Pt3Cd (space group P4/mmm) by r2SCAN+rVV10 => near-Fermi-level density of states (DOS, window half-width ≈ 0.2 eV) 1.056 states/eV per atom, ⟨vF⟩ 3.750 10⁵ m/s
InK2O4Tl (space group P2/m, #10) by PBEsol => incompressibility 89 GPa
AuCa2Cu3 (space group Cm, #8), on the lattice of Ca2AuZn3 by PBEsol => resistivity ρ at 300 K 10.8 uOhm cm
Ag3Bi6Ni2Pt (space group R-3, #148), +1% biaxial strain in the (0001) plane by r2SCAN+SOC => mean atomic volume 23.5 A^3/atom
Co4SnSi7 (space group P-43m) by r²SCAN => mean atomic volume 13.4 A^3/atom
AgScSe2 (space group I-42d), on the lattice of AgInSe2 by HSE06 => calculated minimum direct band gap 3.006 eV
La2Pd2GeAs (space group P-6m2) by vdW-DF3-opt2 => near-Fermi-level density of states (DOS, window half-width ≈ 0.2 eV) 0.565 states/eV per atom
BNbRu (space group P-62m, #189) by r²SCAN => near-Fermi-level density of states (DOS, window half-width ≈ 0.2 eV) 0.608 states/eV per atom
As2BiLa3 (space group Immm, #71) by LDA => near-Fermi-level density of states (DOS, window half-width ≈ 0.2 eV) 0.142 states/eV per atom
AgLaNi4 (space group F-43m, #216) by PBEsol => isotropic aggregate VP 4.775 km s⁻¹, polycrystalline transverse sound velocity 2.384 km s⁻¹, Debye temperature ΘD from the average sound velocity 327.6 K
CaScCu2Pb2 (space group P-3m1), +1.5% biaxial strain in the (0001) plane, other dimensions held by HSE06 (remark: without LO-TO splitting) => highest Γ-point phonon frequency 207 1/cm
HfRu3Ta2 (space group P4/mmm, #123) by MACE-MPA-0 (machine-learned potential) => mean atomic volume 16.3 A^3/atom
AuB3 (space group P-6m2, #187), on the lattice of IrB3 by MS-B86bl => near-Fermi-level density of states (DOS, window half-width ≈ 0.2 eV) 0.055 states/eV per atom
HfZrW2V4Ge4 (space group I4mm) by vdW-DF2 (remark: doubtful: it includes the strain energy of another functional's geometry) => formation energy per atom -0.03 eV per atom
Bi2Ga4SeSn (space group I-42m, #121), on the lattice of Ga4SnSb2Se by LDA => softest optical mode frequency at q = 0 (negative if unstable) 35.52 1/cm
CsNa2O8P2Sc (space group P-3m1, #164) by HSE06 => calculated band gap 6.09 eV
rock-salt SnTe (space group Fm-3m, #225), -2.25% uniaxial strain along [001] by PET-MAD-S 1.6 (machine-learned potential) => softest optical mode frequency at q = 0 (negative if unstable) 15.37 1/cm
AgNi4Sn (space group F-43m, #216), on the lattice of AgCu4Sn by LDA => near-Fermi-level density of states (DOS, window half-width ≈ 0.2 eV) 1.190 states/eV per atom
BiIn2S6Sb (space group Pmn21, #31) by HSE06 => calculated minimum direct band gap 2.190 eV
AlNaS4Zn2 (space group I-42m, #121) by MACE-MPA-0 (machine-learned potential) => formation energy per atom -0.98 eV per atom
CdCu2GeSSe3 (space group Cm, #8), at 2 GPa by PBEsol => mean atomic volume 21.2 A^3/atom
ordered Rb2S0.5Te0.5 (space group R-3m, #166) by HSE06 => formation energy per atom -1.08 eV per atom
diamond (C) by M06-HF => calculated band gap 10.36 eV [measured: band gap = 5.3 eV (diamond, 298 K)]
Cl3FK2V (space group Immm, #71) by PBEsol+SOC (remark: not the ground state) => maximum local spin moment 2.609 μ_B, max. abs. orbital moment on a single atom 0.050 μ_B